Q: What does a search for hops corrected in HSE06 (with a learned potential, which alone relaxed some or all structures) give for V3MoO6 in R3?
A: The 3D migration barrier of interstitial H (HSE06) is 0.678 eV.

Q: What does HSE06 (on a learned potential's structures, which DFT didn't relax again where its forces were small, with any size correction from that potential's own relaxations, and in HSE06's lattice) give for Nd3WO6(BO3) in P6_3?
A: The 3D migration barrier of interstitial H (HSE06) is 1.147 eV.

Task: estimate the a search for hops corrected in HSE06 (with a learned potential, which alone relaxed some or all structures) result for Sc3Ga5O12 in Ia-3d.
Answer: 3D migration barrier of interstitial H (HSE06) 0.625 eV

Task: estimate the HSE06 (on a learned potential's structures, which DFT didn't relax again where its forces were small, with any size correction from that potential's own relaxations, and in HSE06's lattice) result for CaZn2(PO4)2 in P-1.
Answer: 3D migration barrier of interstitial H (HSE06) 0.862 eV

Task: estimate the a search for hops corrected in HSE06 (with a learned potential, which alone relaxed some or all structures) result for Zn2MnTa2O8 in C2/c.
Answer: 3D migration barrier of interstitial H (HSE06) 0.967 eV

Task: estimate the a search for hops corrected in HSE06 (with a learned potential, which alone relaxed some or all structures) result for Sr3V2O8 in R-3m.
Answer: 3D migration barrier of interstitial H (HSE06) 0.417 eV

Task: estimate the HSE06 (on a learned potential's structures, which DFT didn't relax again where its forces were small, with any size correction from that potential's own relaxations, and in HSE06's lattice) result for natisite-type Na2TiGeO5.
Answer: 3D migration barrier of interstitial H (HSE06) 1.205 eV

Task: estimate the HSE06 (on a learned potential's structures, which DFT didn't relax again where its forces were small, with any size correction from that potential's own relaxations, and in HSE06's lattice) result for TiSnO4 in Cmmm (ion: H, by: interstitial, directions: 3).
Answer: 3D migration barrier of interstitial H (HSE06) 1.62 eV

Q: What does HSE06 (on a learned potential's structures, which DFT didn't relax again where its forces were small, with any size correction from that potential's own relaxations, and in HSE06's lattice) give for Y3In2Ga3O12 garnet?
A: The 3D migration barrier of interstitial H (HSE06) is 0.682 eV.

Task: estimate the a search for hops corrected in HSE06 (with a learned potential, which alone relaxed some or all structures) result for Ba3In2O6 in I4/mmm (ion: H, by: interstitial, directions: 3).
Answer: 3D migration barrier of interstitial H (HSE06) 0.776 eV

Q: What does a search for hops corrected in HSE06 (with a learned potential, which alone relaxed some or all structures) give for Pr2Sn2O7 pyrochlore (ion: H, by: interstitial, directions: 3)?
A: The 3D migration barrier of interstitial H (HSE06) is 0.712 eV.

Task: estimate the a search for hops corrected in HSE06 (with a learned potential, which alone relaxed some or all structures) result for Ca2MnTaO6 in P2_1/m.
Answer: 3D migration barrier of interstitial H (HSE06) 1.216 eV